First-principles data

r2SCAN meta-GGA predicts that Er2Mo3O10(SeO3)2·H2O (space group P21/m) has a splitting of the top two valence bands of 0.16 eV.

r²SCAN+rVV10 gives KNa2LaBr6 (space group R3) a splitting of the top two valence bands of 0.00 eV.

r2SCAN meta-GGA gives LiSrRhF6 (space group P312) a splitting of the top two valence bands of 0.00 eV.

r2SCAN meta-GGA gives BaTcH9 (space group P63/mmc) a splitting of the top two valence bands of 0.00 eV.

r2SCAN meta-GGA predicts that Zn4Ta2O9 (space group P-1) has a splitting of the top two valence bands of 0.10 eV.

r²SCAN+rVV10 predicts that Ra(OH)Br·2H2O (space group P4/nmm) has a splitting of the top two valence bands of 0.00 eV.

r²SCAN+rVV10 gives Sr3Pr2UP6 (space group C2/m) a splitting of the top two valence bands of 0.21 eV.

r2SCAN meta-GGA predicts that NaYIn4S8 (space group R3m) has a splitting of the top two valence bands of 0.00 eV.

r²SCAN+rVV10 predicts that Sr2PbCdCl8 (space group P2/m) has a splitting of the top two valence bands of 0.58 eV.

r²SCAN+rVV10 gives C15H18F2O4 (space group P21) a splitting of the top two valence bands of 0.00 eV.

r²SCAN+rVV10 predicts that C23H32N4 (space group P1) has a splitting of the top two valence bands of 0.07 eV.

r²SCAN+rVV10 gives RbTlHfS3 (space group P21/m) a splitting of the top two valence bands of 0.11 eV.